Simulation summary

1. gaseous WF2Cl4, name: tetrachlorodifluorotungsten: ωB97X-D3(BJ) Hirshfeld charge on W 0.70 e, Hirshfeld partial charge on each fluorine atom -0.16 e, Hirshfeld partial charge on each chlorine atom -0.09 e
2. gaseous W(CO)3⁺, doublet, cation of: tricarbonyltungsten: ωB97X-D3(BJ) Hirshfeld charge on W 0.72 e, least positive net Hirshfeld charge on one coordinated CO 0.07 e, max. signed Hirshfeld charge on one CO ligand 0.11 e, Hirshfeld spin population on the W atom 0.73, minimum stockholder (Hirshfeld) spin population summed over C and O of one carbonyl ligand 0.07, maximum Hirshfeld spin on an individual carbonyl ligand 0.10